Computed values

| crystal | symmetry | case | theory | remark | surface energy [J/m2] |
|---|---|---|---|---|---|
| Ag-Cu compound Ag3Cu7 | P4mm | (1 1 0)-oriented surface, 5.8 Å thick film | hybrid DFT (HSE06) | doubtful: it includes the strain energy of another functional's geometry | 1.12 |
| Sc-Au-Ag compound ScAuAg | I4mm | (1 1 0)-oriented surface, 5.0 Å thick film | TM | doubtful: it includes the strain energy of another functional's geometry | 1.42 |
| GdF3 (gadolinium fluoride) | Pnma | (0 1 0)-oriented surface, 7.0 Å thick film | DFT (r2SCAN) | - | 0.65 |
| SrAuCuSi2 (strontium gold copper silicide) | I-4m2 | (1 0 0)-oriented surface, 6.4 Å thick film | vdW-DF3-opt2 | doubtful: it includes the strain energy of another functional's geometry | 1.17 |
| Hf-Rh-Zn compound Hf2RhZn | P4/mmm | (1 1 0)-oriented surface, 9.3 Å thick film | DFT-PBEsol | - | 1.86 |
| (1 0 0)-oriented InPO4 surface | I-4 | 5.2 Å thick film | DFT (LDA) | doubtful: it includes the strain energy of another functional's geometry | 0.35 |
| (10-10)-oriented β-NaN3 surface | - | 7.4 Å thick film | LAK | doubtful: it includes the strain energy of another functional's geometry | 0.53 |
| Ca-Al compound Ca2Al3 | Fdd2 | (1 0 0)-oriented surface, 5.1 Å thick film | r2SCAN+D4 | - | 0.92 |
| BaAgInP2 (barium silver indium phosphide) | C2/m | (1 1 0)-oriented surface, 8.1 Å thick film | MS-B86bl | doubtful: it includes the strain energy of another functional's geometry | 0.45 |
| V5GaGe2 | I4/mcm | (101) surface, 4.3 Å film | PET-MAD-S 1.6 (machine-learned potential) | - | 2.12 |
| (0 1 0)-oriented Ga5AlN3Sb3 surface | Cm | 16.7 Å thick film | hybrid DFT (HSE06) | - | 0.24 |
| LaMn3Ge2 (lanthanum manganese germanide) | P6_3/mmc | (10-10)-oriented surface, 3.5 Å thick film | DFT (r2SCAN) | - | 1.28 |
| CaLaCuGa | F-43m | (110) surface, 5.1 Å film | DFT (LDA) | doubtful: it includes the strain energy of another functional's geometry | 0.83 |
| Co-Au-Cu-Sn compound Co2AuCuSn4 | P-3m1 | (10-10)-oriented surface, 7.0 Å thick film | SevenNet-0 (machine-learned potential) | - | 0.80 |
| CoVO4 (cobalt vanadium oxide) | C2/m | (0 0 1)-oriented surface, 17.8 Å thick film | PBEsol+U | doubtful: it includes the strain energy of another functional's geometry | 1.09 |
| Nb-Mo-Ru compound Nb6Mo5Ru | Immm | (0 0 1)-oriented surface, 6.8 Å thick film | DFT (r2SCAN) | - | 2.99 |
| Zr-Cu-Al compound ZrCuAl | P-62m | (10-10)-oriented surface, 17.0 Å thick film | PET-OMat-S (machine-learned potential) | - | 1.87 |
| (1 1 0)-oriented Ni2P2O7 surface | C2/m | 5.0 Å thick film | vdW-DF-cx | not the ground state; doubtful: it includes the strain energy of another functional's geometry | 0.96 |
| Ti-Mo-Ir compound Ti4MoIr5 | P4/mmm | (1 1 0)-oriented surface, 8.1 Å thick film | PET-OMAD-S (machine-learned potential) | - | 2.54 |
| Mo-Fe-Al compound MoFe2Al | Fm-3m | (1 1 0)-oriented surface, 6.1 Å thick film | EAM (force field) | not the ground state | 1.62 |
| Ta-Mo-Rh compound Ta3Mo2Rh | Cmmm | (0 1 0)-oriented surface, 13.4 Å thick film | DFT (r2SCAN) | - | 3.35 |
| ZrAu2Ga | Fm-3m | (110) surface, 11.6 Å film | DFT-PBEsol | - | 1.22 |
| (10-10)-oriented Y3GeTe2 surface | P-3m1 | 11.0 Å thick film | PET-OMAD-S (machine-learned potential) | - | 1.09 |
| WMn2Si | Fm-3m | (110) surface, 8.1 Å film | DFT (r2SCAN) | doubtful: it includes the strain energy of another functional's geometry | 2.59 |